Calculated properties

r2SCAN meta-GGA predicts that Y2MgAg2 [No. 127] has a bulk modulus K of 64 GPa.

r2SCAN meta-GGA predicts that Zn2CrN3 [Cmc21] has a bulk modulus K of 172 GPa.

r2SCAN meta-GGA gives TiSe [P-6m2] a bulk modulus K of 123 GPa.

r2SCAN+rVV10 gives BaCoP [P4/nmm] a bulk modulus K of 34 GPa.

r2SCAN+rVV10 predicts that La6AlSb2 [P-62m] has a bulk modulus K of 47 GPa.

r2SCAN meta-GGA gives LaNiAl [No. 12] a bulk modulus K of 68 GPa.

r2SCAN meta-GGA gives Nb4AlSnC2 [P-6m2] a bulk modulus K of 174 GPa.

r2SCAN meta-GGA predicts that Ba3Zn4Al4 [No. 217] has a bulk modulus K of 43 GPa.